{"formula": "OH-covered monoclinic HfO2(-111) (2.3 terminal OH nm⁻², 2.3 bridging OH nm⁻²)", "case": "band of the O-H stretch of hydrogen-bonded OH bonded to two Hf (one mode per cell) at the reacting site before the step O-H* + RuCp2 → O-Ru(C5H5)* + CpH, 1.3 nm² cell", "xc": "PBEsol", "average interatomic distance in the bonds that stretch [Å]": 1.030}
{"formula": "hydroxylated (101) face of α-cristobalite SiO2 with 4.9 OH nm⁻² present as single silanols", "case": "band of the O-H stretch of OH bonded to Hf and Si (one mode per cell) at the reacting site after the step Hf-O-H* + SiMe3(NMe2) → Hf-O-SiMe3* + HNMe2 (earlier: HfCl4 binds at O-H and loses Cl as HCl, then H2O replaces the grafted group's Cl with OH, releasing HCl (three times)), 1.6 nm² cell", "xc": "r2SCAN+rVV10", "remark": "the product may have lower forms", "average interatomic distance in the bonds that stretch [Å]": 0.968, "interatomic force constant along the bond axis, from the Cartesian Hessian [eV/Å²]": 46.7}
{"formula": "(0001)-oriented β-Si3N4 with 6.0 NH2 and 6.0 NH surface species per nm²", "case": "band of the antisymmetric N-H stretch of NH2 bonded to Si (one mode per cell) at the reacting site before the step N-H* + N-Hf(NH2)3* → (N)2Hf(NH2)2* + NH3 (earlier: HfCl4 binds at N-H and loses Cl as HCl, then NH3 replaces the grafted group's Cl with NH2, releasing HCl (three times)), 1.5 nm² cell", "xc": "PBEsol", "average interatomic distance in the bonds that stretch [Å]": 1.023}
{"formula": "Rh(111) with no preadsorbed species", "case": "band of the C-H stretch of CH3 bonded to two Rh (the higher in wavenumber of 2 such; one mode per cell) at the reacting site after the step AlMe3 → AlMe2* + Me*, 1.0 nm² cell", "xc": "r2SCAN+rVV10", "remark": "the product may have lower forms", "average interatomic distance in the bonds that stretch [Å]": 1.097, "interatomic force constant along the bond axis, from the Cartesian Hessian [eV/Å²]": 29.3}
{"formula": "amorphous InGaZnO4 with 6.9 OH per nm²", "case": "band of the symmetric Si-Cl stretch of Cl bonded to Si (mixed with the skeletal bend at Si bonded to Cl, two O and Si; one mode per cell) at the reacting site after the step O-H* + O-Si(SiCl3)Cl2* → (O)2Si(SiCl3)Cl* + HCl (earlier: Si2Cl6 binds at O-H and loses Cl as HCl; SiCl3 = trichlorosilyl), 1.2 nm² cell", "xc": "rev-vdW-DF2", "remark": "one small patch, and a learned potential made the glass; the product may have lower forms", "average interatomic distance in the bonds that stretch [Å]": 2.063}